Calculated properties

[r2SCAN] metallic silver (Fm-3m), V_Ag migration, native-atom diffusion, not impurity diffusion: ground-state relaxation volume = -5.6 Å3, relaxation volume ΔV_rel at the transition state = -2.4 Å3
[r2SCAN] gallium monoarsenide (F-43m), interstitial Li at the core of the 30° Shockley partial dislocation with As core atoms, Burgers vector 1/6⟨112⟩, line along ⟨110⟩, glide plane (111), core structure: glide set, with its core atoms paired along the line, one defect per 16.0 Å of line: nearest-neighbor distance of Li at the dislocation core, charge state -1 = 2.65 Å, net atomic charge of Li at the dislocation core from Löwdin population analysis, charge state -1 = 0.76 e, separation between the most favourable binding site and the centre of the dislocation core in charge state -1 = 1.3 Å, ΔV/V (Voronoi) of its most favorable site in the clean core (q = -1) = 3.1 %
[ωB97M-V without VV10//ωB97X-D3(BJ)] gaseous V(SMe)4, name: tetrakis(methanethiolato)vanadium: permanent dipole moment = 0.01 D
[PBEsol ΔSCF on r²SCAN+rVV10 geometries] Si(100)-(2×1), with one OH and one H on each dimer, and every OH on the same side of the row, C atom (in C5H8O2; bonded to 3 H and C; one of 2 alike) of reacted acetylacetone (enol) (inserted into a surface Si-Si bond), coverage 0.85 per nm² (remark: not checked against measurements; the surface is metastable, as it has a lower form; other products may be lower): carbon 1s core-level shift relative to C bonded to 3 H and C in acetylacetone vapour, averaged over 2 such atoms = -2.03 eV
[ωB97M-V/SMD//B3LYP-D4] splitting of the silicon–hydrogen bond of Si(SiH3)3–H (a cluster mimicking silicon) by HF dissolved in water, microsolvated by 4 extra waters, 1 mol/L etchant, direct reaction without forming an adduct, not the most favorable path found (remark: this method missed its lab check): Gibbs energy of activation at 25 °C taken as the largest increase from the reactants or any preceding minimum = 99.2 kJ/mol
[r2SCAN] amorphous gallium-zinc oxide (5:1 Ga:Zn), O atom (bonded to 2 Ga and 1 Zn; 3.80 Å from the defect) at an O vacancy with one H 2.4 Å away (charge -1; as H on metal; the missing O was bonded to 2 Ga and 1 Zn; the metals nearest to the vacant site are Ga at 1.5 Å, Zn at 1.7 Å, Ga at 2.1 Å, Ga at 2.6 Å and Ga at 2.9 Å) (remark: such values missed their lab check; a learned potential made the glass; metals trap two of the electrons): C_Q(¹⁷O) = 5.17 MHz, electric-field-gradient (EFG) asymmetry η = 0.60
[HSE06 ΔSCF on r²SCAN+rVV10 geometries] monoclinic HfO2(-111) hydroxylated to 2.3 bridged and 2.3 terminal OH groups/nm², surface O atom (bonded to 3 Hf, and to Ge of the adsorbate; 1.3 Å below the adsorbate-free surface's top heavy atom) beside reacted GeCl4 (split into Cl3Ge (on Hf and O) and Cl (on Hf)), adsorption density 0.76 nm⁻² (remark: its lab check passed, but had no case like this; other products may be lower): O 1s binding energy (referenced to the vacuum level of the adsorbate-free surface, calibrated to one measured line) = 535.12 eV, ΔE_B(O 1s) relative to the substrate line = -0.08 eV
[r²SCAN+rVV10] adsorbate-free Ru(0001), band of the C-H stretch of CH2 bonded to three Ru (the higher in wavenumber of 2 such; one mode per cell) at the reacting site after the step Me* → CH2* + H* (earlier: Me is adsorbed alone), cell area 1.0 nm² (remark: not checked against measurements; the product may have lower forms): out-of-plane IR intensity per cell = 1.0 km/mol
[DD-PBE0 on HSE06 geometries] 4H-SiC (P63mc), Hg on Si's site, 4H polytype, charge 0, spin 1, on the hexagonal site of Si, about Cs symmetry: total net spin on carbon atoms = 1.67 electrons, total net spin on mercury atoms = 0.21 electrons, total net spin on silicon atoms = 0.13 electrons
[r²SCAN+rVV10] Si0.5Ge0.5 (001) 2x1, clean, fully strained to Si, in-plane strain −2.0%, reaction S (adatom) + Si (top layer) → S (top layer) + Si (adatom) (an adatom's exchange into the top layer), 2.36 nm² surface cell (remark: not checked against measurements; its electronic state is in doubt; one random arrangement of the alloy): barrier height = 1.69 eV, ΔE‡_rev = 1.19 eV
[RPBE on r²SCAN geometries] titanium carbosilicide (P63/mmc), vacancy-assisted Na migration, substitutional on the Si site, paired with V_Si (remark: the same calculation in r2SCAN missed its lab check; diffusion in real samples may be far faster): activation energy for diffusion including the vacancy formation energy relative to bulk silicon = 2.83 eV
[ωB97X-D3(BJ)] gaseous Sc(OH)(OiPr)2⁺, doublet, cation of: hydroxodiisopropoxoscandium: q_Hirshfeld(Sc) = 0.90 e, q_Hirshfeld(OH) = -0.21 e, least positive Hirshfeld charge on one isopropoxo ligand = -0.10 e, most positive Hirshfeld charge on one isopropoxo ligand = 0.41 e, Hirshfeld spin population on the Sc atom = 0.01, Hirshfeld fragment spin population ρ_spin of the hydroxo ligand = 0.01